Crystal & Symmetry & System & Method & Remark & Result \\
\hline
baddeleyite (ZrO$_2$) & - & chlorine-silicon pair (Cl$_\text{O}$–Si$_\text{Zr}$), charge +1, on the O site with 3 Zr at 2.05 to 2.16 Å, atom: Cl with 1 Si at 2.32 Å, 2 Zr at 2.52 to 2.54 Å and 7 O at 2.71 to 2.96 Å, part of the defect & r2SCAN ΔSCF & such values missed their lab check, which had only other elements & ΔE$_B$(Cl 2p) relative to Cl_O (q = +1) -0.26 eV; initial-state Cl 2p binding-energy shift with respect to the Cl_O defect with charge +1 -0.26 eV; Cl 2p XPS shift due to final-state effects (referenced to chlorine substituting for oxygen in the +1 charge state) 0.00 eV \\
2H-WSe2 & P63/mmc & Cl on Se's site next to Mo on W's site, 2H polytype, at the measured lattice, charge +1, atom: Cl with 1 Mo at 2.47 Å and 2 W at 2.47 Å, part of the defect & PBEsol ΔSCF on r2SCAN geometries & such values missed their lab check, which had only other elements & ΔE$_B$(Cl 2p) relative to Cl_Se (q = +1) -0.11 eV \\
4H-SiC & P63mc & Cl on C's site next to interstitial O, 4H polytype, charge +3, on the C site with 4 Si at 1.88 to 1.90 Å, atom: Cl with 4 Si at 2.25 to 2.34 Å and 1 O at 2.55 Å, part of the defect & HSE06 ΔSCF on r2SCAN geometries & such values missed their lab check, which had only other elements & ΔE$_B$(Cl 2p) relative to Cl_C (q = +3) -0.04 eV \\
cuprite (Cu$_2$O) & - & chlorine-chlorine pair (Cl$_\text{O}$–Cl$_\text{O}$), charge 0, atom: Cl with 6 Cu at 2.33 to 2.75 Å and 1 O at 2.84 Å, part of the defect & HSE06 ΔSCF on r2SCAN geometries & such values missed their lab check, which had only other elements & ΔE$_B$(Cl 2p) relative to Cl_O (q = +1) -3.41 eV \\